{"formula": "Al2O3", "sg": "R3m", "case": "+3% biaxial strain in the (0001) plane", "xc": "BLYP+D3(BJ)", "calculated smallest valence-to-conduction band gap at the same k-point [eV]": 3.841, "measured": "unstrained Al2O3 (hR10, R-3c): band gap 8.7 eV (ceramic, >99% purity)"}
{"formula": "Pb₂ZnS₃", "sg": "#12", "xc": "r2SCANh", "calculated smallest valence-to-conduction band gap at the same k-point [eV]": 2.074}
{"formula": "SrPbWO₆", "sg": "#149", "xc": "r2SCAN+rVV10", "calculated smallest valence-to-conduction band gap at the same k-point [eV]": 2.006}
{"formula": "NaScAg₂Cl₆", "sg": "#146", "case": "under biaxial strain of -0.75% in the (0001) plane", "xc": "DD-RSH-CAM", "calculated smallest valence-to-conduction band gap at the same k-point [eV]": 6.283}
{"formula": "Mg2NBr", "sg": "R3m", "xc": "evGW0@PBEsol", "calculated smallest valence-to-conduction band gap at the same k-point [eV]": 3.164}
{"formula": "Na₂AgAsTe₄", "sg": "#82", "xc": "r2SCAN+D3(BJ)", "calculated smallest valence-to-conduction band gap at the same k-point [eV]": 0.610}
{"formula": "NaTaF6", "sg": "Fm-3m", "xc": "DFT (LDA)", "calculated smallest valence-to-conduction band gap at the same k-point [eV]": 6.521}
{"formula": "SrCaMgAsSb", "sg": "#36", "xc": "DFT-HSE06", "calculated smallest valence-to-conduction band gap at the same k-point [eV]": 1.735}
{"formula": "Ga₂ZnGeO₆", "sg": "#146", "xc": "optB86b-vdW", "calculated smallest valence-to-conduction band gap at the same k-point [eV]": 2.362}
{"formula": "Mg₂ZnCd₂O₅", "sg": "#44", "xc": "DFT-HSE06", "calculated smallest valence-to-conduction band gap at the same k-point [eV]": 2.218}
{"formula": "Te₂Se", "sg": "#160", "case": "at p = 1 GPa", "xc": "GAM", "calculated smallest valence-to-conduction band gap at the same k-point [eV]": 0.689}
{"formula": "RbSnS2F", "sg": "P21/m", "xc": "evGW0@r2SCAN", "calculated smallest valence-to-conduction band gap at the same k-point [eV]": 3.904}
{"formula": "CsLuInF7", "sg": "Amm2", "xc": "DFT-HSE06", "calculated smallest valence-to-conduction band gap at the same k-point [eV]": 7.049}
{"formula": "GaAlSe₂", "sg": "#187", "xc": "DD-RSH-CAM", "calculated smallest valence-to-conduction band gap at the same k-point [eV]": 2.798}
{"formula": "HgCu₃O₂", "sg": "#3", "xc": "HSE12", "calculated smallest valence-to-conduction band gap at the same k-point [eV]": 0.870}
{"formula": "TiPdPb", "sg": "#216", "case": "same cell size and shape as TiPdSn", "xc": "DFT-HSE06", "calculated smallest valence-to-conduction band gap at the same k-point [eV]": 1.603}